sX-LDA run on InSiTe₃ [#162] finished: theoretical band gap = 0.71 eV
PET-OMAD-S (machine-learned potential) run on Sc₃PdAl₃Si₂ [#189] finished: modulus of rigidity (Hill average) = 63.53 GPa, VRH Young's modulus = 158.4 GPa, elastic constant C11 = 175.9 GPa, elastic constant C12 = 67.13 GPa, elastic constant C13 = 69.34 GPa, elastic constant C33 = 175.6 GPa
r²SCAN+D3(BJ) run on La₃InSn₃ [#12] finished: formation enthalpy = -0.84 eV atom⁻¹
HSE06 run on LiIrPb₂O₆ [#146], Pt atom occupying a Li lattice site, 1 in 4 finished: average DOS within approximately ±0.4 eV of the Fermi level = 0.259 states/eV per atom
HSE06 run on La₂ScFeO₆ [#2], neutral O self-interstitial, 30-atom cell (remark: not the ground state) finished: theoretical occupied-unoccupied gap = 3.344 eV, net spin magnetization integrated over the cell = 15 μB, maximum atom-resolved spin moment = 4.149 μB
PBEsol run on Mg6ZnIn2 [P-62m], neutral In vacancy, 27-atom cell finished: average DOS within approximately ±0.4 eV of the Fermi level = 0.388 states/eV per atom
HSE06 run on Fe5Co3PdNi [P4mm] finished: magnetic moment = 2.24 μB per atom
HISS run on Au5Zn4Al [P4/mmm], (110) surface, 8.9 Å film finished: theoretical band gap = 0.00 eV
r²SCAN+D3(BJ) run on In₂Sb₄Se₄Te₅ [#8], sheet, 2 layers finished: IP = 5.28 eV
HSE06 run on Ga2AlPSb2 [P1], As substituting for P (next to 3 Al and 1 Ga), 1 in 6 finished: theoretical widest gap in the density of states around EF = 0.905 eV, theoretical occupied-unoccupied gap = 0.905 eV
PET-OMAD-S (machine-learned potential) run on Ti₂V₂N [#123] (remark: doubtful: the cell and its end members may not have kept one structure) finished: ΔH_mix relative to Ti₄N (Pm-3m) and V₄N (Pm-3m) = 17.13 meV atom⁻¹
rev-vdW-DF2 run on (110)-oriented PdZn₅ surface [#38], 4.6 Å film finished: workfunction = 4.67 eV
PBEsol run on (10-10)-oriented Sc₂Co₃Al surface [#194], 8.7 Å film finished: maximum atom-resolved spin moment = 0.939 μB
r2SCAN run on Y₆RhIn₂ [#189], neutral In on the Y site (14-fold site), 27-atom cell finished: average DOS within approximately ±0.4 eV of the Fermi level = 1.067 states/eV per atom
PET-OMat-S (machine-learned potential) run on Zr₃Ge₂ [#127] finished: elastic constant C44 = 87.90 GPa, VRH Poisson's ratio = 0.238
r2SCAN run on (11-20)-oriented Pt₃Ni₄ surface [#160], 5.3 Å film finished: average nearest-neighbour interatomic distance = 2.459 Å, separation of the film's two opposite outermost atomic planes = 4.074 Å, closest atom–atom distance = 2.348 Å